{"formula": "tetragonal CaIr2BP", "sg": "I4mm, no. 107", "xc": "r2SCAN", "formation energy [eV per atom]": -0.8}
{"formula": "TaTiSi2", "sg": "Amm2", "xc": "HSE06", "formation energy [eV per atom]": -0.7}
{"formula": "rhombohedral KInCl2", "sg": "R-3m, no. 166", "xc": "PBEsol", "formation energy [eV per atom]": -1.2}
{"formula": "orthorhombic Ca3VO4", "sg": "Cmmm, no. 65", "xc": "MS2", "remark": "not the ground state; doubtful: it includes the strain energy of another functional's geometry", "formation energy [eV per atom]": -2.8}
{"formula": "trigonal BaCdBiH", "sg": "P3m1, no. 156", "xc": "r2SCAN", "formation energy [eV per atom]": -0.7}
{"formula": "monoclinic ordered Cd0.25Hg0.5Mg0.25S0.25Se0.75", "sg": "Pm, no. 6", "xc": "PBEsol", "formation energy [eV per atom]": -0.6}
{"formula": "MgZr2Zn", "sg": "P4mm", "xc": "r2SCAN", "formation energy [eV per atom]": -0.1}
{"formula": "MoGaB4", "sg": "P6/mmm", "xc": "PBEsol", "formation energy [eV per atom]": 0.0}
{"formula": "monoclinic Rb2ThAu2Se4", "sg": "C2/m, no. 12", "xc": "r2SCAN", "formation energy [eV per atom]": -1.2}
{"formula": "BaTa2O6", "sg": "P-31m", "xc": "r2SCAN", "formation energy [eV per atom]": -3.3}
{"formula": "trigonal ordered Mg0.375Hg0.125Zn0.5S", "sg": "P3m1, no. 156", "xc": "vdW-DF3-opt1", "remark": "doubtful: it includes the strain energy of another functional's geometry", "formation energy [eV per atom]": -1.0}
{"formula": "cubic AgNi", "sg": "Pm-3m, no. 221", "xc": "HSE06", "formation energy [eV per atom]": 0.4}